Calculated properties

a-SiCN:H (39 at.% H, Si₃₆N₂₂C₂₈H₅₄), reaction Si-C + HBr → Si-Br + H-C of one molecule with one Si-C bond, attack on Si bonded to 3 N and 1 C, cleaving one typical 1.89 Å bond to C that carries 2 H and 2 Si, at 107°, 110° and 115° to that bond by PBE0-D3(BJ) on r2SCAN+rVV10 geometries (remark: the glass is a bond-switching model) → computed band gap at Γ of the host cell before the molecule is added 5.46 eV
phosphosilicate glass (P/Si molar ratio 0.125, simulated as Si₃₂P₄O₇₄), reaction Si-O + NH3 → Si-NH2 + H-O of one molecule with one Si-O bond, one representative site, d(Si–O) = 1.61 Å, ∠Si–O–Si = 156°, attacked Si bound to 4 O, leaving O to 2 Si by PBE0-D3(BJ) on r2SCAN+rVV10 geometries (remark: the glass is a bond-switching model; the attacked bond doesn't fully break) → computed zone-centre energy gap of the cell at the product geometry 7.86 eV
methylated silica glass (SiCOH) with three Si atoms for every two methyl groups (simulation cell Si₂₇C₁₈O₄₅H₅₄), reaction Si-CH3 + H2 → Si-H + CH4 of one molecule with one Si-CH3 bond, attack on Si bonded to 3 O and 1 C, cleaving one 1.83 Å bond to C that carries 3 H and 1 Si, at 110°, 111° and 113° to that bond, site chosen for low TS energy by r2SCAN+rVV10 (remark: the glass is a bond-switching model) → computed band gap at Γ of the host cell before the molecule is added 6.12 eV, computed Eg(Γ) of the cell in the reactant complex 6.15 eV, computed zone-centre energy gap of the cell at the reaction's saddle point 4.93 eV, computed zone-centre energy gap of the cell at the product geometry 6.13 eV